First-principles data

alpha-Al2O3 in R-3c, Cl on O's site next to Ga on Al's site, charge +2, spin 1/2, about C1 symmetry, nucleus: O with 4 Al at 1.90 to 2.10 Å, 2.34 Å from the atom with the most spin
functional: r²SCAN on HSE06 geometries
remark: in a test radical the isotropic part was over 25% off the all-electron value
isotropic ¹⁷O hyperfine coupling a: -53.0 MHz
axial ¹⁷O hyperfine coupling b (A∥ = a + 2b): -52.2 MHz

amorphous SiO2 with 4.1 OH per nm², C atom (bonded to H and 2 C; one of 4 alike) of intact adsorbed MgCp2, coverage 0.69 per nm²
functional: r²SCAN on r²SCAN+rVV10 geometries
remark: one small patch, and a learned potential made the glass; the surface is metastable, as it has a lower form; partly dissociated, with a bond stretched by over 18%
Bader charge of C (ground state): -0.15 e

Mn at the Σ3 (112)[1-10] symmetric tilt grain boundary in fcc Cu, substituting for Cu, 3.19 solute atoms per nm²
functional: r²SCAN + Landauer transport
remark: this method missed its lab check on pure metals' clean boundaries; what a magnetic solute adds depends strongly on the functional; may not be converged
specific resistance of one spin channel alone (spin up): 0.213 fΩ m²
specific resistance of one spin channel alone (spin down): 0.562 fΩ m²

oxidative reaction of H$_2$O$_2$ with the Si–H bond of the silicon model cluster SiH(SiH$_3$)$_2$–H in aqueous medium, +1 explicit H2O, [etchant] = 1 M, multi-step oxidation mechanism
functional: ωB97M-V/C-PCM//B3LYP-D4
remark: this method missed its lab check; the change with temperature is unreliable
log10 of the Eyring rate per bond in s⁻¹ (80 °C, 1 mol/L of etchant): -12.0

RhSi in Pnma, free-standing 0.93 nm thick (010) film, 6 atomic layers
functional: RPBE on rescaled r²SCAN geometries
remark: not checked against measurements
excess energy over the bulk crystal (0 K): 0.286 eV/atom
excess energy per nominal surface area (0 K): 1.52 J/m²

SiH3 adsorbed on Si-terminated Mo3Si(110) precovered with 17.7 Si per nm², 1.35 nm² cell
functional: RPBE//rev-vdW-DF2
remark: the same calculation in rev-vdW-DF2 missed its lab check on clean surfaces; the search may have missed a lower arrangement of the layer
formation energy (against SiH4(g) and H2(g)): -0.19 eV
change in adsorption energy from the clean surface (positive if weaker): 0.49 eV

bare ($\bar{1}$11) surface of monoclinic HfO$_2$, Cl atom (in Cl5W; bonded to W; Cl-W 2.26 Å; one of 2 alike) of reacted WCl6 (split into Cl5W (on Hf and O) and Cl (on Hf)), adsorbed at an areal density of 0.76/nm²
functional: PBEsol ΔSCF on r²SCAN+rVV10 geometries
remark: its lab check passed, but had no case like this; other products may be lower; less sure, as electrons probably drifted into a level that the hole pulls down
core-level Cl 2p3/2 binding energy (from the vacuum level of the adsorbate-free surface, calibrated to one measured line): 204.52 eV

hydroxylated monoclinic ZrO2(-111), with 4.5 bridging OH per nm², Cl atom (bonded to Hf, and to Zr of the surface; accepting an H bond from O; one of 2 alike) of intact adsorbed HfCp2Cl2, coverage 0.75 per nm²
functional: r²SCAN ΔSCF on r²SCAN+rVV10 geometries
remark: not checked against measurements; partly dissociated, with a bond stretched by over 18%; at best metastable, as a reacted form is lower; a bond of the surface opens
core-level Cl 2p3/2 binding-energy shift (relative to Cl bonded to Hf in gaseous HfCp2Cl2): -0.74 eV
initial-state part of the Cl 2p3/2 shift (relative to Cl bonded to Hf in gaseous HfCp2Cl2): 0.47 eV
final-state (screening) part of the Cl 2p3/2 shift (relative to Cl bonded to Hf in gaseous HfCp2Cl2): -1.21 eV

substrate-free Hf$_{0.5}$Zr$_{0.5}$O$_2$ film 8 cation layers thick, cut parallel to the (100) plane of the tetragonal P42/nmc crystal, planes indexed in a 3.6 × 3.6 × 5.2 Å lattice, alternating hafnium and zirconium planes, 2 F replacing oxygen at each of 3 site(s) per 37 Å² per face
functional: one-shot HSE06 on r²SCAN+rVV10 orbitals and geometries
remark: not checked against measurements; it may have no barrier to the lower form; only metastable; the k-mesh can miss a band edge
electron affinity (from the bulk band edge, face with the lower vacuum level): 4.58 eV

aqueous reaction with reactants CH$_3$C(O)OOH and SiH$_2$(OH)(SiH$_3$) and products CH$_3$COOH and SiH(OH)$_2$(SiH$_3$), 1 M in pure H2O, no dissociation, no explicit solvent waters
functional: DLPNO-CCSD(T)/CBS//B3LYP-D4 plus ωB97M-V/SMD solvation
remark: checked against only a few measurements
Gibbs energy of reaction at 25 °C: -448.0 kJ/mol

zirconium silicate in No. 141, Pd$_{\mathrm{i}}$
functional: r²SCAN with HSE06 band edges
remark: a lower state may be missing; such peaks were too low in GaN
emission peak if radiative (hole capture at charge 0): 2.29 eV

bulk AlF3 in R-3c, etch reaction AlF3(s) + 3 Hdmae(g) → Al(dmae)3(g) + 3 HF(g) (dmae = 2-dimethylaminoethoxide)
functional: r²SCAN+rVV10
overall reaction energy per atom removed: 3.20 eV

V_Ga near the interface of SiO$_2$ on the polar faces of Al$_{0.25}$Ga$_{0.75}$N, depth 5.8 Å into Al$_{0.25}$Ga$_{0.75}$N from interface 1 (metal-face Al$_{0.25}$Ga$_{0.75}$N(0001)/SiO$_2$ interface), bonded to 4 N
functional: TASK
remark: one site in one model; shallow levels aren't counted; the defect moves or rebonds away from this site
stable charge with the Fermi level at the VBM of Al0.25Ga0.75N: 3 e
stable charge with the Fermi level at the CBM of Al0.25Ga0.75N: -3 e

OH⁻-mediated In–P bond scission in the InP model cluster In(OH)$_2$(H$_2$O)-PH$_2$ in water, hydrolysis in 1 M etchant with 2 extra explicit solvent waters
functional: r²SCAN-D4/SMD//B3LYP-D4
remark: this method missed its lab check; the change with temperature is unreliable; the metal has fewer neighbors than in many solids, so may react far more easily than its film; the metal may hold too few waters; ωB97M-V's barriers on metals are below measured ones
log10 of the Eyring rate per bond in s⁻¹ (80 °C, 1 mol/L of etchant): -1.9

amorphous phase of In-Ga-Zn-O with 2:1:3 cation stoichiometry, O atom (bonded to 4 Zn; 3.16 Å from the defect) at an O vacancy (charge 0; the missing O was bonded to 1 In and 3 Zn; nearest metals In at 1.4 Å, Zn at 1.9 Å, Zn at 2.0 Å, Zn at 2.2 Å and Zn at 3.2 Å)
functional: r2SCAN
remark: such values missed their lab check; a learned potential made the glass
quadrupole coupling C_Q of ¹⁷O: 2.28 MHz
field-gradient asymmetry η: 0.70

titanium diboride in No. 191, potassium diffusion by exchange with a vacancy, substituting for Ti, as a complex with a vacant Ti site
functional: r2SCAN
Bader charge of K (at the transition state): 0.43 e
magnetic moment of K (at the transition state): 0 μB
relaxation volume (at the transition state): 14.2 Å³
shortest K-Ti distance (at the transition state): 2.28 Å
shortest K-B distance (at the transition state): 2.47 Å

zinc-blende GaAs in F-43m, Ga on As's site next to N on As's site, charge +1, spin 1/2, about C1 symmetry, nucleus: Ga with 3 Ga at 2.46 to 2.56 Å, part of the defect and with the most spin
functional: PBEsol on HSE06 geometries
net spin on the atom (in its Voronoi cell): 0.198 electrons

Ta-substituted R3m InGaZnO$_4$ (Zn-site fraction 6.25%, dopant density 7.7×10²⁰ cm⁻³), layered Ga/Zn ordering, periodically repeated neutral impurities of C$_s$ symmetry, r2SCAN lattice of the pure host crystal, spin-orbit coupling not included
functional: TASK on r²SCAN geometries
remark: not checked against measurements
Fermi level above the conduction band edge: 1.613 eV

monoclinic-phase HfO$_2$ (P21/c) with 1.56% of anion sites occupied by N and 1.56% by H, Hf$_{32}$O$_{62}$NH supercell, zero stress
functional: HSE06
remark: not checked against measurements
mean optical permittivity: 4.32

periclase (magnesium oxide), Nb$_{\mathrm{Mg}}$, charge +1, spin 1, about D4h symmetry, nucleus: O with 1 Nb at 2.11 Å and 5 Mg at 2.12 to 2.15 Å, 2.11 Å from the atom with the most spin, mean of 4 alike
functional: HSE06
principal ¹⁷O hyperfine value (smallest in size): 3.41 MHz
principal ¹⁷O hyperfine value (middle in size): 4.47 MHz
principal ¹⁷O hyperfine value (largest in size): -7.31 MHz
core-polarization part of the isotropic ¹⁷O hyperfine coupling: 1.69 MHz

the transition state of the gas-phase oxygen transfer WCp2 + N2O → WOCp2 + N2, triplet path
functional: ωB97X-D3(BJ)
magnitude of the imaginary frequency: 373 cm-1
W-N distance (additional bond between the two reactants): 2.49 Å
W-N Mayer bond order (additional bond between the two reactants): 0.34
total Hirshfeld charge on the first reactant's atoms: 0.38 e
net spin population on the first reactant's atoms: 1.07

ordered Mg$_{0.75}$Cd$_{0.25}$Te in No. 215, Gd$_{\mathrm{Mg}}$, chemically ordered alloy
functional: DD-RSH-CAM
remark: the carriers may be the host's own; spin-orbit coupling matters here, and is left out; this method missed its lab check; 4f levels left out
transition level above valence band (+1/-1): 2.92 eV
transition level below conduction band (+1/-1): 0.43 eV

argutite (germanium dioxide), Fe$_{\mathrm{Ge}}$, charge -1, spin 5/2, about D2h symmetry, nucleus: O with 3 Ge at 1.87 to 1.89 Å, 4.37 Å from the atom with the most spin, mean of 2 alike
functional: HSE06
net p spin on the atom (in its PAW sphere): 0.004 electrons

an O vacancy with 2 N in place of 2 O beside it near the interface of orthorhombic Hf0.5Zr0.5O2(100) on amorphous Al2O3, 0.7 Å into the amorphous Al2O3 from interface 1
functional: TASK
remark: one site in one model; a metastable level in HSE06; the same calculation in HSE06 missed its lab check
transition level above valence band of orthorhombic Hf0.5Zr0.5O2 (+2/+1): 1.88 eV
transition level above valence band of orthorhombic Hf0.5Zr0.5O2 (+1/0): 1.69 eV